First-principles data

Q: What does r2SCAN+U+rVV10 give for AlCrF5 in C2/m (remark: the magnetic order is undecided)?
A: The total magnetic moment per atom is 0.57 μ_B/atom.

Q: What does r²SCAN give for Sr$_2$MnPdO$_5$ in P4/mmm?
A: The total magnetic moment per atom is 0.00 μ_B/atom.

Q: What does PBE give for WSe2 in P63/mmc?
A: The total magnetic moment per atom is 0.00 μ_B/atom.

Task: estimate the r2SCAN+rVV10 result for CoBr$_2$ in P$\bar{3}$m1.
Answer: total magnetic moment per atom 0.00 μ_B/atom

Task: estimate the PBE result for orthorhombic SmCoO$_3$ (remark: 4f moments left out).
Answer: total magnetic moment per atom 0.00 μ_B/atom

Task: estimate the r²SCAN result for Re$_6$Co$_6$Si in R$\bar{3}$m.
Answer: total magnetic moment per atom 0.00 μ_B/atom

Q: What does PBE give for TiMo$_4$B$_{15}$ in P$\bar{6}$m2?
A: The total magnetic moment per atom is 0.00 μ_B/atom.

Task: estimate the r2SCAN+U result for Ni$_2$FeO$_4$ in C2/m.
Answer: total magnetic moment per atom 0.57 μ_B/atom

Q: What does r²SCAN give for Ca$_2$NiO$_4$ in I4/mmm?
A: The total magnetic moment per atom is 0.03 μ_B/atom.

Task: estimate the r²SCAN result for Cs$_2$O$_3$(ClO$_4$) in Amm2 (remark: the magnetic order is undecided).
Answer: total magnetic moment per atom 0.10 μ_B/atom

Q: What does PBE give for ScSbO$_4$ in I4$_1$md?
A: The total magnetic moment per atom is 0.00 μ_B/atom.

Task: estimate the PBE result for Ge(TeO$_3$)$_2$ in P2$_1$/c.
Answer: total magnetic moment per atom 0.00 μ_B/atom